Calculated properties

gaseous Sb(SiMe3)3, name: tris(trimethylsilyl)antimony; ωB97M-V//ωB97X-D3(BJ); energy change on structural relaxation of the cation after vertical ionization: -0.78 eV
an O vacancy in a stack of amorphous HfO2 and amorphous SiO2 between TiN(001) electrodes with 1.7 more O per nm², 9.1 Å from the electrode's outer plane at interface 1 (with the amorphous HfO2) and 3.2 Å from the boundary between the oxides, in the amorphous HfO2, at a site bonded to 4 Hf, 8.6×10¹³ per cm²; DFT (r2SCAN) (remark: one site in one model; includes a wider rearrangement of the stack; not checked against measurements); formation energy at the metal gate Fermi level, chemical potential from O<sub>2</sub> molecules: 5.62 eV; E<sub>scav</sub>(O), this site → interstitial in the electrode interior (negative = exothermic): 7.15 eV; energy change on transferring O from this site to a pre-existing N vacancy in the gate metal (negative if favorable): 1.04 eV; energy to move O from this site to the nearer interface (negative if favorable): 0.93 eV
gas-phase reaction [Y(SiH3)3]2 → 2 Y(SiH3)3; ωB97M-V//PBE0-D3(BJ) (remark: not checked against measurements); ΔH<sub>diss</sub> at 298 K: 359.6 kJ/mol; Gibbs free energy of reaction at 298 K and 1 bar: 276 kJ/mol; Gibbs free energy of reaction at 500 K and 1 bar: 222 kJ/mol; Gibbs free energy of reaction at 700 K and 1 bar: 170 kJ/mol
ordered InAs<sub>0.25</sub>P<sub>0.75</sub> [#215], titanium at an interstitial site, ordered phase of the alloy; hybrid DFT (HSE06) (remark: a lower state may be missing; less sure for a partly filled d or f shell; a charge may not be stable; this method missed its lab check); (+3/+4) level relative to the valence band maximum: 0.04 eV; (+3/+4) level's depth below the conduction band minimum: 1.10 eV
Y<sub>4</sub>PdGa<sub>12</sub> [#229], at the r2SCAN equilibrium geometry; LAK + Boltzmann transport with a constant mean free path (remark: the same calculation in r2SCAN missed its lab check); single-band carrier concentration at 295 K from the absolute value of the mean R<sub>H</sub>: 1.12 ×10²² cm⁻³; Hall mobility per nm of mean free path at 295 K: 2.14 cm²/Vs
dissociative electron attachment to gas-phase SiBr<sub>2</sub>I yielding Br⁻ and SiBrI; r2SCAN-D4//ωB97X-D3(BJ) (remark: not checked against measurements); thermodynamic energy threshold E<sub>thr</sub> at 0 K: -0.80 eV
gaseous Htriaz⁻, doublet, anion of: 1,3-diisopropyltriazene; ωB97X-D3(BJ) (remark: more diffuse functions might bind the anion more; the ion is at best metastable); zero-point energy: 5.777 eV
gas-phase dissociative ionization e⁻ + GeH(OMe) → GeH + OCH3⁺ (rearranged) + 2 e⁻; CCSD(T)//ωB97X-D3(BJ) (remark: not checked against measurements); thermodynamic energy threshold E<sub>thr</sub> at 0 K: 10.98 eV
Si(001)(2×1)-H, band of the Si-H stretch of SiH bonded to three Si (2 modes per cell) at the reacting site after the step H* + H* → H2(g) (with one atom from each of two neighbouring top atoms that aren't dimerised (SiH-H and SiH-H); each site atom also has an outer H), in-plane cell area of 2.4 nm²; DFT-PBEsol (remark: not checked against measurements; the product may have lower forms); IR intensity per cell with the field normal to the surface: 27 km/mol
amorphous InGaZnO_x (In/Ga/Zn molar ratio 3/1/1), Zn atom (bonded to 4 O at 1.90 to 2.14 Å), defect-free, melt-quenched sample 4; LAK on r2SCAN geometries (remark: such values missed their lab check; a learned potential made the glass); ⁶⁷Zn C_Q: 26.7 MHz
formation of the GaCl<sub>2</sub>(AsH<sub>3</sub>)⁺/Cl⁻ ion pair in electron collisions with free GaCl<sub>3</sub>(AsH<sub>3</sub>) molecules; CCSD(T)//ωB97X-D3(BJ) (remark: not checked against measurements); thermodynamic energy threshold E<sub>thr</sub> at 0 K: 7.54 eV
the gas-phase dissociation Mn(CO) → Mn + CO; CCSD(T)//ωB97X-D3(BJ) (remark: not checked against measurements); bond strength (BDE, 0 K): 0.01 eV
6-cation-layer unsupported (112) slab of anatase TiO<sub>2</sub> (space group I41/amd), H<sub>2</sub>O coverage of 2 per 29 Å² on each side; one-shot HSE06 on r2SCAN+rVV10 orbitals and geometries (remark: this method missed its lab check; sensitive to the arrangement of H; the k-mesh can miss a band edge); IE from the bulk valence band edge (two-face mean): 7.29 eV
clean Cu(111), reaction C5H7O2* + NH3 → Hacac + NH2* at a full inhibitor layer of acetylacetone (enol) (bound by Hacac → C5H7O2* + ½ H2; 2.7 per nm²), 1.48 nm² supercell, gas pressure 10 Pa; transition-state theory on r2SCAN+rVV10 (remark: this method missed its lab check on layers' densities and losses; includes a rearrangement of the surface; other bonds change too); Arrhenius activation energy of the reaction from the adsorbed state at 250 °C: 0.86 eV; log₁₀ of the Arrhenius prefactor for the surface reaction starting from the adsorbed state, in s⁻¹, at 250 °C: 13.1; log10 of the rate constant from the adsorbed state in s⁻¹ at 250 °C: 4.7
amorphous InGaZnO_x (In/Ga/Zn molar ratio 10/1/1), In atom (bonded to 5 O; 2.54 Å from the defect) at interstitial H (charge +1; as a hydroxyl; nearest metals In at 2.5 Å, In at 2.7 Å, Ga at 2.7 Å, In at 2.8 Å and In at 2.9 Å); DFT (r2SCAN) (remark: not checked against measurements; a learned potential made the glass; includes a lasting rearrangement of the glass; without the cell's charged background, about 0.2 eV higher per unit of positive charge; with the core hole its sign may differ); initial-state chemical shift of the In 1s binding energy from its mean in the defect-free film: 0.01 eV; In 1s binding energy shift in the initial-state approximation, relative to the same atom without the defect: 0.17 eV
single gas-phase pair of neutral Li and Y atoms, lowest electronic state found, relative to the separated-atom limit; scalar-relativistic Hartree-Fock (remark: not checked against measurements); interaction energy at a separation of 0.1 Å: 8121.1 eV; interaction energy at a separation of 0.125 Å: 5624.0 eV; interaction energy at a separation of 0.15 Å: 4070.6 eV; interaction energy at a separation of 0.2 Å: 2355.5 eV; interaction energy at a separation of 0.25 Å: 1516.4 eV; interaction energy at a separation of 0.3 Å: 1052.2 eV